Simulation summary

r2SCAN+D3(BJ) run on Ca₃Mg₄Sc(110) slab (space group P4/mmm), film thickness 8.0 Å finished: DOS near E_F (about ±0.2 eV) = 1.059 states/eV per atom
TASK run on AcBr₂I (space group Cmcm) finished: orientationally averaged effective hole mass (harmonic average) = 1.026 m0
DFT (LDA) run on MoNbTiZn (space group P4mm) finished: DOS near E_F (about ±0.2 eV) = 0.842 states/eV per atom, mean Fermi speed = 2.787 10⁵ m/s
DFT-HSE06 run on Be₂P₄SiSn (space group I-4) finished: computed E_g = 1.63 eV
DFT-r2SCAN run on LaRhGa (space group P4/nmm), (100) surface, 6.4 Å film finished: work function Φ = 3.06 eV
DFT-HSE06 run on Au₃CuIn (space group Pmmn) finished: computed E_g = 0.00 eV
DFT-r2SCAN run on MnSe₄TiV (space group P1), Zr substituting for Ti (Zr(Ti)), substituted fraction x = 1/4 finished: substitutional energy = -0.63 eV
HISS run on CoPt2Ni3 (space group Cm), (010) surface, 3.9 Å film (remark: doubtful: the run may have ended in a false, metastable or unconverged electronic or spin state) finished: work function Φ = 4.36 eV
BLYP run on Ba₂O₆SnTi (space group Fm-3m), Al substituting for Sn (Al(Sn)), substituted fraction x = 1/4 (remark: doubtful) finished: total magnetic moment per cell = 0.005 μ_B, largest on-site spin moment = 0.001 μ_B
rVV10 run on S₂SnTe₂Zr (space group P3m1), In substituting for Sn (In(Sn)) (next to 6 S), substituted fraction x = 1/8 finished: substitutional energy = -0.35 eV
HSE06+D3(BJ) run on Pt4SSe4Te3 (space group Pm) finished: DOS near E_F (about ±0.4 eV) = 0.232 states/eV per atom
DFT-HSE06 run on HfMgNi₄ (space group F-43m), neutral antisite Ni on the Mg sublattice (Ni(Mg)), 24-site supercell, all Δμ = 0 relative to the elemental phases (remark: doubtful: it includes the strain energy of another functional's geometry) finished: formation enthalpy = 0.03 eV